Q: What does r2SCAN meta-GGA give for the helium interstitial in tetragonal Mg$_5$Rh$_3$ (I4/mmm, #139)?
A: The change in total magnetization of the cell upon insertion of one He atom is 0.00 Bohr magnetons.

Task: estimate the r2SCAN meta-GGA result for the helium interstitial in orthorhombic ScNbP (Pnma, #62).
Answer: change in total magnetization of the cell upon insertion of one He atom 0.00 Bohr magnetons

Q: What does r2SCAN meta-GGA give for the helium interstitial in rhombohedral Hf$_3$N (R-3c, #167)?
A: The change in total magnetization of the cell upon insertion of one He atom is 0.00 Bohr magnetons.

Q: What does r2SCAN meta-GGA give for the helium interstitial in rhombohedral Nb$_4$Rh (R-3m, #166)?
A: The change in total magnetization of the cell upon insertion of one He atom is 0.00 Bohr magnetons.